crystal; symmetry; case; method; energy of hydrolysis to H2Te [eV per H₂O]
wurtzite CdTe; P63mc; anion: Te; r2SCAN+rVV10; 0.78
Ba1 Cu1 Sc1 Te3; Cmcm; anion: Te; r²SCAN; -0.69
Hg4 Mg1 Te5; I4̄m2; anion: Te; r2SCAN+rVV10; -0.59